Calculated properties

crystal & symmetry & system & functional & result \\
\hline
Pd$_{2}$Pt$_{2}$SiGe & P4/nmm, No. 129 & superlattice period 2 + 2 & DFT (r2SCAN) & ρ 12.56 g/cm3; mean nearest-neighbour distance 2.393 Å; lattice parameter a 3.837 Å; cell length c 12.64 Å; average bond length from Si to its 9 closest atoms 2.603 Å; average bond length from Ge to its 9 closest atoms 2.648 Å \\
Ga$_{3}$P$_{2}$As & I-4m2, No. 119 & - & hybrid DFT (HSE06) & ρ 4.529 g/cm3; mean nearest-neighbour distance 2.386 Å; lattice parameter a 3.911 Å; cell length c 16.59 Å; average bond length from Ga to its 4 closest atoms 2.395 Å \\
CdLaSi & I4$_{1}$md, No. 109 & - & DFT (r2SCAN) & ρ 6.128 g/cm3; mean nearest-neighbour distance 2.834 Å; lattice parameter a 4.422 Å; cell length c 15.49 Å; average bond length from Cd to its 3 closest atoms 2.567 Å \\
Zn$_{4}$S$_{2}$TeSe & P222$_{1}$, No. 17 & superlattice period 2 + 2 & hybrid DFT (HSE06) & ρ 4.850 g/cm3; mean nearest-neighbour distance 2.412 Å; lattice parameter a 5.675 Å; lattice parameter b 11.31 Å; cell length c 5.680 Å; average bond length from Se to its 4 closest atoms 2.489 Å \\